Task: estimate the MACE-MPA-0 (machine-learned potential) result for the (110) surface of K2NiF6 (space group Fm-3m) (11.4 Å film).
Answer: surface formation energy 0.3 J m-2

Task: estimate the r2SCAN+D4 result for an arsenic substitutional on selenium (As(Se)) in Al2CuSe4 (space group I-42m) (1 in 20).
Answer: DOS within ~0.4 eV of EF 0.459 states/eV per atom